Simulation summary

According to r2SCAN meta-GGA, $\mathrm{Sn_{In}}$ (4-fold site) in ScIn$_2$S$_4$ (space group Imma) (site fraction 1/8) has a density of states N(E) averaged over approximately E$_F$ ± 0.4 eV of 0.267 states/eV per atom.

According to HSE06 hybrid DFT, InGaCuO$_4$ (space group Cm) has a net spin moment of 0.1 Bohr magnetons per atom.

At the vdW-DF3-opt2 level, the (11$\bar{2}$0) Sc$_2$HfIr$_2$ surface (space group P$\bar{3}$m1) (film thickness 6.7 Å) (remark: doubtful: it includes the strain energy of another functional's geometry) shows a specific surface energy of 1.9 J/m².

According to r2SCAN meta-GGA, the (1 1 1) Hf$_3$Si surface (space group Pm$\bar{3}$m) (film thickness 12.2 Å) has a density of states N(E) averaged over approximately E$_F$ ± 0.2 eV of 0.940 states/eV per atom.

At the r2SCAN+D3(BJ) level, $\mathrm{V_{Te}}^{0}$ (site 2 of 2) in Pt$_5$S$_5$Se$_3$Te$_2$ (space group P3m1) (45 atoms per supercell) shows an average outward relaxation of the first-neighbor shell around the defect of -0.075 Å and a largest displacement magnitude among host-lattice atoms of 0.127 Å.

According to r2SCAN+D3(BJ)-ATM, Sr3La3ScSe8 (space group R-3m) has a density of states N(E) averaged over approximately E$_F$ ± 0.4 eV of 0.377 states/eV per atom.

At the HSE06 hybrid DFT level, Fe6Pd8CoNi (space group Cmmm) shows a computed bandgap energy of 0.0 eV.

At the HISS level, the (1 1 0) Si surface (space group P2$_1$/m) (hydrogen-terminated film, 9.7 Å thick) shows a conduction band minimum below the vacuum level of 3.4 eV.

According to GAM, FeCoPd$_4$ (space group P4/mmm) has a computed bandgap energy of 0.0 eV.

According to GGA-PBEsol, the (0 0 1) CoNi$_5$ surface (space group P2/m) (film thickness 18.0 Å) has a work function of 5.1 eV.

According to GGA-PBEsol, $\mathrm{Sc_{Ta}}$ in TaSi$_2$ (space group P3$_2$12) (site fraction 1/9) has a substitution energy E$_{sub}$ of 0.1 eV.

According to HSE06 hybrid DFT, the (11$\bar{2}$0) Ta$_4$Al$_2$CN surface (space group P$\bar{3}$m1) (film thickness 7.5 Å) has a work function of 3.7 eV.

At the r2SCAN meta-GGA level, CsRb2CdF5 (space group Immm) (remark: doubtful) shows a directionally averaged hole effective mass (harmonic mean) of 1.971 m0.

According to HSE06 hybrid DFT, MgCd$_3$STe$_3$ (space group R3m) has a computed smallest direct gap of 1.343 eV.

At the r2SCAN meta-GGA level, $\mathrm{Fe_{In}}^{0}$ in FeIn$_2$O$_4$ (space group I4$_1$/amd) (28 atoms per supercell) shows a spin polarisation of the electronic states near the Fermi level of -94.46 %, a total spin moment m$_s$ of the cell of 21.14 μ_B and a largest on-site spin moment of 3.741 μ_B.

At the r2SCAN+D3(BJ) level, $\mathrm{V_{K}}^{0}$ (11-fold site) in K$_7$NbAs$_4$ (space group Pmn2$_1$) (24 atoms per supercell) shows a total spin moment m$_s$ of the cell of 1 μ_B and a largest on-site spin moment of 0.108 μ_B.

According to GGA-PBEsol, $\mathrm{Cu_{Sc}}^{0}$ (site 3 of 3) in Sc$_5$CuZn$_4$ (space group P4/mmm) (vs. pure elements, 40 atoms/cell) has a defect formation enthalpy ΔH$_f$ of 1.0 eV.

According to MS1, Nb$_2$Al$_3$ (space group C2/m) has a density of states N(E) averaged over approximately E$_F$ ± 0.2 eV of 0.441 states/eV per atom.

At the r2SCAN+D3(BJ)+SOC level, $\mathrm{Se_{As}}$ in Sr$_4$As$_2$Te (space group I4$_1$/amd) (site fraction 1/8) shows a substitution energy E$_{sub}$ of -0.8 eV.

At the MS1 level, $\mathrm{As_{In}}^{0}$ (site 3 of 4) in In$_4$Al$_2$N$_5$As (space group Cm) (36 atoms per supercell) shows a density of states N(E) averaged over approximately E$_F$ ± 0.4 eV of 0.088 states/eV per atom.

At the vdW-DF2 level, the (1 1 0) MgIrRhAl surface (space group F$\bar{4}$3m) (film thickness 4.3 Å) shows a density of states N(E) averaged over approximately E$_F$ ± 0.2 eV of 1.077 states/eV per atom.

At the r2SCAN meta-GGA level, Ga$_3$AlNP$_3$ (space group Cm) shows a unit-cell parameter a of 6.420 Å, a lattice parameter b of 3.709 Å, a unit-cell edge length c of 12.32 Å, a D$_{calc}$ of 3.943 g/cm^3, an average nearest-neighbor distance of 2.207 Å and an avg. NN distance (Ga) of 2.156 Å.

According to HSE06 hybrid DFT, the (1 0 0) CaO$_2$ surface (space group Pna2$_1$) (film thickness 10.5 Å) has a computed bandgap energy of 3.9 eV.

At the r2SCAN meta-GGA level, Ga$_3$AlAs$_4$ (space group P3m1) shows a unit-cell parameter a of 3.998 Å and a unit-cell edge length c of 26.35 Å.

At the r2SCAN+rVV10 level, $\mathrm{Ni_{Pd}}$ in La$_2$PdAs$_2$ (space group P6$_3$/mmc) (site fraction 1/6) shows a density of states N(E) averaged over approximately E$_F$ ± 0.4 eV of 0.229 states/eV per atom.

At the PBEsol+D3(BJ) level, AsPTe$_3$ (space group C2/m) (remark: doubtful: it includes the strain energy of another functional's geometry) shows a formation energy from the elements of 0.1 eV per atom.

According to r2SCAN meta-GGA, Mn$_2$FePtNi$_4$ (space group P$\bar{1}$) (remark: doubtful: it relaxed to a cell whose proportions differ from the given one's by over 8%) has an average volume per atom of 12 Å^3/atom.

According to HSE06 hybrid DFT, $\mathrm{Cu_{i}}^{0}$ in FrLiPo (space group P4/nmm) (24 atoms per supercell) (remark: doubtful: the moment doesn't fit the electron count, so bands are partly filled on this k-mesh) has a computed widest gap in the density of states around E$_F$ of 0.417 eV, a computed HOMO-LUMO gap of 0.000 eV, a total spin moment m$_s$ of the cell of 0.751 μ_B and a largest on-site spin moment of 0.208 μ_B.

According to GGA-PBEsol, AgHg$_2$BSe$_4$ (space group I$\bar{4}$) has a formation energy from the elements of -0.1 eV per atom.

At the HSE06 hybrid DFT level, $\mathrm{V_{Cr}}^{0}$ in hollandite-type KCr$_4$O$_8$ (26 atoms per supercell) shows a density of states N(E) averaged over approximately E$_F$ ± 0.4 eV of 0.024 states/eV per atom, a spin polarisation of the electronic states near the Fermi level of 100 %, a total spin moment m$_s$ of the cell of 12 μ_B and a largest on-site spin moment of 1.911 μ_B.

At the HSE06 hybrid DFT level, PtPd$_3$Te$_8$ (space group C2/m) shows a density of states N(E) averaged over approximately E$_F$ ± 0.4 eV of 0.355 states/eV per atom.

At the HSE06 hybrid DFT level, the (10$\bar{1}$0) Li$_3$CeSb$_2$ surface (space group P$\bar{3}$m1) (film thickness 11.8 Å) shows a conduction band minimum below the vacuum level of 3.6 eV.